Computed values

## amorphous InGaZnO4 (cooled at 270 K/ps), O atom (bonded to 2 In, 1 Ga and 1 Zn at 2.00 to 2.16 Å), defect-free, quenched sample 8
r2SCAN with semicore states results
remark: such values missed their lab check; a learned potential made the glass
quadrupole coupling C_Q of ¹⁷O: 2.42 MHz